Simulation summary

A neutral H interstitial in LaCu3Ga4 in P4/mmm (32-atom cell, from the pure elements) was studied in SOGGA (remark: doubtful: it includes the strain energy of another functional's geometry), where its E_f equals -0.38 eV. Within DFT-r2SCAN, a neutral P_{Mg} center in IrMgP in Pnma, no. 62 (24-atom simulation cell, with respect to the elemental phases) is found to have an E_f of 2.45 eV. A neutral Va_{Ti} center (8-fold site) in Ga3Nb3Ti7Sb3 in P-62m, no. 189 (32-atom simulation cell, with respect to the elemental phases) was studied in r2SCAN+SOC (remark: doubtful: it includes the strain energy of another functional's geometry), where its E_f equals 1.75 eV. A neutral Va_{In} center (site 2 of 3) in ordered Sc0.2In0.6Ga0.2N in R3m, no. 160 (30-atom simulation cell, with respect to the elemental phases) was studied in mBEEF (remark: doubtful: it includes the strain energy of another functional's geometry), where its E_f equals 5.69 eV. Within BEEF-vdW, a neutral Se-on-Mg antisite (site 1 of 3) in Mg3S2Se in Cc (48-atom cell, from the pure elements) is found to have an E_f of 4.60 eV. Within MACE-MPA-0 (machine-learned potential), a neutral Va_{Ni} center (site 2 of 4) in Al6CuNi4Pt in P4mm, no. 99 (24-atom simulation cell, with respect to the elemental phases) is found to have an E_f of 1.40 eV. Within AM05, a neutral Va_{P} center (site 3 of 7) in AlGa2In4P7 in R3m, no. 160 (42-atom simulation cell, with respect to the elemental phases) (remark: doubtful: it includes the strain energy of another functional's geometry) is found to have an E_f of 2.25 eV. Within DFT-HSE06, a neutral In vacancy (site 3 of 3) in CoIn6 in P4/mmm (28-atom cell, In-rich) (remark: doubtful: it includes the strain energy of another functional's geometry) is found to have an E_f of 0.09 eV. Within r2SCAN+rVV10, a neutral Va_{O} center (site 3 of 5) in Ti4Pb2O9F2 in C2/m, no. 12 (34-atom simulation cell, with respect to the elemental phases) is found to have an E_f of 5.80 eV. Within rev-vdW-DF2, a neutral Se_{S} center (site 2 of 5) in W3TaS5Se3 in P1, no. 1 (24-atom simulation cell, with respect to the elemental phases) (remark: doubtful: it includes the strain energy of another functional's geometry) is found to have an E_f of 0.79 eV. Within r2SCAN+rVV10, a neutral Al vacancy (site 1 of 2) in Al2TaNbO8 in Cm (36-atom cell, from the pure elements) (remark: doubtful: it includes the strain energy of another functional's geometry) is found to have an E_f of 13.83 eV. Within DFT-HSE06, a neutral Va_{N} center (next to 2 In and 4 Sc) in ordered Sc0.5In0.5N in Pmmm, no. 47 (24-atom simulation cell, with respect to the elemental phases) (remark: doubtful: it includes the strain energy of another functional's geometry) is found to have an E_f of 3.15 eV. A neutral S-on-Te antisite (site 2 of 2) in TeS in P212121 (32-atom cell, S-rich) was studied in PET-OMat-S+D3(BJ) (machine-learned potential), where its E_f equals -0.09 eV. A neutral In vacancy in Pd2ZnIn in P4/mmm (32-atom cell, from the pure elements) was studied in DFT-r2SCAN, where its E_f equals 1.13 eV. Within DFT-r2SCAN, a neutral Pd_{As} center in Pd5CoAs in P4/mmm, no. 123 (28-atom simulation cell, with respect to the elemental phases) is found to have an E_f of 3.04 eV. Within optB88-vdW, a neutral Va_{W} center (site 3 of 3) in W3NbS6Se2 in P3m1, no. 156 (48-atom simulation cell, with respect to the elemental phases) (remark: doubtful: it includes the strain energy of another functional's geometry) is found to have an E_f of 4.87 eV. A neutral O_{i} center in Zn5Cd2S5Se2 in R3m, no. 160 (42-atom simulation cell, with respect to the elemental phases) was studied in PBEsol+D3(BJ) (remark: doubtful: it includes the strain energy of another functional's geometry), where its E_f equals 0.36 eV. A neutral Va_{Ga} center in GaZn2V in P4/mmm, no. 123 (32-atom simulation cell, with respect to the elemental phases) was studied in PET-OMat-S (machine-learned potential), where its E_f equals 1.56 eV. Within OFR2, a neutral Sc-on-Au antisite (8-fold site) in Sc4Au3In in R-3m (32-atom cell, from the pure elements) (remark: doubtful: it includes the strain energy of another functional's geometry) is found to have an E_f of 2.28 eV. A neutral Va_{Pd} center (4-fold site) in Pd6Ge2S in P31m, no. 157 (27-atom simulation cell, with respect to the elemental phases) was studied in DFT-HSE06 (remark: doubtful: it includes the strain energy of another functional's geometry), where its E_f equals 1.06 eV. A neutral Va_{La} center (12-fold site) in AlAuLa in Imm2, no. 44 (24-atom simulation cell, with respect to the elemental phases) was studied in DFT-PBEsol, where its E_f equals 3.03 eV. Within SevenNet-0 (machine-learned potential), a neutral Va_{O} center in In3La9O2 in P-3m1, no. 164 (28-atom simulation cell, with respect to the elemental phases) is found to have an E_f of 6.08 eV. Within PET-OMat-S (machine-learned potential), a neutral Si_{Co} center in AlCo2Si in Fm-3m, no. 225 (32-atom simulation cell, with respect to the elemental phases) is found to have an E_f of 2.81 eV. Within r2SCAN-L, a neutral Va_{Te} center (site 3 of 3) in W3NbSe5Te3 in Cm, no. 8 (24-atom simulation cell, with respect to the elemental phases) (remark: doubtful: it includes the strain energy of another functional's geometry) is found to have an E_f of 2.14 eV. Within DFT-r2SCAN, a neutral O_{i} center in LaMg4Sr in F-43m, no. 216 (24-atom simulation cell, with respect to the elemental phases) is found to have an E_f of -4.89 eV. Within mBEEF, a neutral Va_{W} center (site 2 of 2) in CrW2TaN4 in P1, no. 1 (32-atom simulation cell, with respect to the elemental phases) (remark: doubtful: it includes the strain energy of another functional's geometry) is found to have an E_f of -1.55 eV. Within r2SCAN+SOC, a neutral Va_{Cu} center in CuPt2Y in P4/mmm, no. 123 (32-atom simulation cell, with respect to the elemental phases) (remark: doubtful: it includes the strain energy of another functional's geometry) is found to have an E_f of 0.79 eV. A neutral Va_{Pd} center (4-fold site) in Ga4CuPd3Y2 in P-4m2, no. 115 (30-atom simulation cell, with respect to the elemental phases) was studied in DFT-HSE06 (remark: doubtful: it includes the strain energy of another functional's geometry), where its E_f equals 1.50 eV. A neutral N vacancy (site 5 of 7) in Ga6AlN7 in Cm (28-atom cell, from the pure elements) was studied in DFT-PBEsol, where its E_f equals 3.67 eV. Within BLYP, a neutral Ta_{Ni} center in Ni4RhTa in F-43m, no. 216 (24-atom simulation cell, with respect to the elemental phases) (remark: doubtful: it includes the strain energy of another functional's geometry) is found to have an E_f of 1.14 eV. Within MACE-MPA-0 (machine-learned potential), a neutral C_{i} center in AgBa4Ge in C2/c, no. 15 (24-atom simulation cell, with respect to the elemental phases) is found to have an E_f of 1.44 eV. Within PET-OMAD-S (machine-learned potential), a neutral Va_{Sc} center in AgPdSc in Cmcm, no. 63 (36-atom simulation cell, with respect to the elemental phases) is found to have an E_f of 2.82 eV.